Simulation summary

the study of a defect (r2SCAN, along one configuration coordinate) gives a nitrogen atom occupying an oxygen lattice site in rhombohedral CuScO2 an acceptor emission bandwidth at RT of 0.45 eV and a defect Huang-Rhys factor S of 6.9.
the study of a defect (r2SCAN, along one configuration coordinate) predicts that a phosphorus atom occupying a sulfur lattice site in KScS2 (R-3m) has an acceptor emission bandwidth at RT of 0.40 eV and a defect Huang-Rhys factor S of 15.8.
the study of a defect (r2SCAN+rVV10, along one configuration coordinate) predicts that an arsenic atom occupying a selenium lattice site in SrGeOSe2 (P2_12_12_1) has an acceptor emission bandwidth at RT of 0.38 eV and a defect Huang-Rhys factor S of 13.4.
the study of a defect (r2SCAN+rVV10, along one configuration coordinate) gives As on Se's site in NaInSe2 (R-3m) an acceptor emission bandwidth at RT of 0.35 eV and a defect Huang-Rhys factor S of 21.0.
r2SCAN+rVV10 predicts that a phosphorus atom occupying a sulfur lattice site in LiAgSiS3 (P2_1/c) has an acceptor emission bandwidth at RT of 0.35 eV.
the study of a defect (r2SCAN, along one configuration coordinate) predicts that a sodium atom occupying a calcium lattice site in Ca3P2 (Ia-3) has an acceptor emission bandwidth at RT of 0.32 eV and a defect Huang-Rhys factor S of 10.8.
the study of a defect (r2SCAN+rVV10, along one configuration coordinate) gives a germanium atom occupying an arsenic lattice site in Nowotny–Juza LiMgAs an acceptor emission bandwidth at RT of 0.31 eV and a defect Huang-Rhys factor S of 7.2.
the study of a defect (r2SCAN, along one configuration coordinate) predicts that a phosphorus atom occupying a sulfur lattice site in Li2HgAl2S5 (Cm) has an acceptor emission bandwidth at RT of 0.36 eV and a defect Huang-Rhys factor S of 10.6.